Calculations on Hf0.5Zr0.5O2 in the polar orthorhombic phase (space group Pca2_1, No. 29) with uncompensated V_O on 1.56% of O sites (single-domain (001) epitaxial film at +2% in-plane biaxial strain, single Hf16Zr16O63 SQS, 1 ∥ long axis, 3 ∥ polarization defined relative to the fluorite phase) with r²SCAN+rVV10 (remark: not checked against measurements) yield an elastic stiffness coefficient c44 (Voigt notation) of 87 GPa, an elastic stiffness coefficient c55 (Voigt notation) of 77 GPa and an elastic stiffness coefficient c66 (Voigt notation) of 111 GPa.
With rev-vdW-DF2, we obtain for CHCHCCHCHCHC adsorbed on Pt(111) a net atoms-in-molecules (AIM) charge of the adsorbate of -0.28 e, an adsorption-induced work function change at a coverage of one adsorbate per 1.29 nm² of -1.12 eV and an upper end of the adsorbate's harmonic vibrational spectrum of 3079 cm-1.
With r²SCAN+rVV10, we obtain for a freestanding (011)-oriented Hf0.5Zr0.5O2 thin film 8 cation layers thick, cut from the ferroelectric orthorhombic Pca2_1 phase (P ∥ c, alt. Hf/Zr planes, Cl⁻ ads. on (+) face, H⁺ ads. on (−) face, 1 each per 37 Å²) (remark: not checked against measurements) a cation layer 1 effective coordination number (layers numbered from the +P face) of 5.5, a cation layer 2 effective coordination number (layers numbered from the +P face) of 6.5, a cation layer 3 effective coordination number (layers numbered from the +P face) of 6.8, a cation layer 4 effective coordination number (layers numbered from the +P face) of 6.7, a cation layer 5 effective coordination number (layers numbered from the +P face) of 6.7 and a cation layer 6 effective coordination number (layers numbered from the +P face) of 6.7.
Calculations on the gas-phase dissociation GeCl3(NMe2)⁻ → GeCl3 + NMe2⁻ with ωB97M-V//ωB97X-D3(BJ) (remark: not checked against measurements) yield a ΔE_diss(0 K) of 3.98 eV.
Calculations on polar orthorhombic (Pca21) Hf0.5Zr0.5O2 with Sc on 6.25% of the cation sites and compensating vacancies on 1.56% of the O sites (clamped to the polar phase's (111) plane at +1% biaxial strain, in its own lowest orientation, one quasi-random Hf15Zr15Sc2O63 cell) with HSE06 on r²SCAN+rVV10 geometries (remark: not checked against measurements) yield a calculated bandgap energy (counting any defect levels) of 5.04 eV.
Calculations on the reaction CH2C(CH)CH2* → CH2CCH2* + CH* on Al/Rh-terminated RhAl(110) with RPBE//rev-vdW-DF2 (remark: not checked against measurements) yield a reaction energy for separately adsorbed reactants and products of 0.48 eV.
Calculations on the first intermediate in the aqueous cleavage of the Sn-O bond of Sn(OH)3-OGa(OH)2(H2O) (a cluster model of an oxide of In, Ga, Zn or Sn, such as IGZO or ITO) by H3PO4 (3 further explicit waters, etchant at 1 mol/L, a path on which the metal first binds the new group; at this point: with the bond whole and a new group other than water on the metal) with B3LYP-D4/C-PCM yield a tin–oxygen separation along the bond to the leaving group of 2.107 Å.
Calculations on the conversion of adsorbed Mo(OH)Cl4 and adsorbed hydrogen into adsorbed MoCl4 and adsorbed H2O on Mo(110) with RPBE//rev-vdW-DF2 (remark: only an estimate, as no saddle converged) yield a reaction barrier referenced to the separately adsorbed reactants of 0.88 eV.
With r²SCAN with HSE06 band edges, we obtain for Ti_i in cassiterite (tin dioxide) (remark: a lower state may be missing; an unsure finite-size correction) a zero-phonon transition energy for hole capture by the q = +3 defect of 2.11 eV, a relaxation energy for hole capture in charge state +3 of 0.91 eV, an average vibrational quantum for hole capture by a center of charge +3 of 68 meV, a Huang–Rhys factor (lower bound) for hole capture in the +3 charge state of 13.3, a classical barrier height E_b for nonradiative h⁺ capture at q = +3 of 0.40 eV and an emission FWHM at 300 K for hole capture in charge state +3 of 0.63 eV.
With r²SCAN+rVV10, we obtain for a freestanding ZrO2 membrane with (-101) faces and 8 cation layers, derived from the monoclinic P21/c polymorph (surface loading of 1 H2O for every 35 Å² of each face) (remark: not checked against measurements; sensitive to the arrangement of H) an absolute difference in E_vac between the top and bottom surfaces of 0.00 eV and a shift in bulk-based ionization potential from the bare-slab value (averaged over both surfaces) of 0.32 eV.
Calculations on (cyclopentadienyl)tris(dimethylamido)hafnium adsorbed on a full inhibitor layer of butylamine (bound by BuNH2 → C4H10N* + ½ H2; 2.5 per nm²), less one molecule per cell, on bare Ru(0001) (1.57 nm² cell) with optB88-vdW//r²SCAN+rVV10 (remark: not checked against measurements) yield an energy of molecular adsorption, with negative values meaning bound of -1.82 eV.
With r²SCAN-D4//ωB97X-D3(BJ), we obtain for gaseous PtBr4 (name: platinum tetrabromide) (remark: not checked against measurements; a ground state's spin is unsure) a vertical IE of 9.38 eV, an adiabatic ionization energy of 9.47 eV, an EA_vert of 4.30 eV and an EA (adiabatic) of 4.37 eV.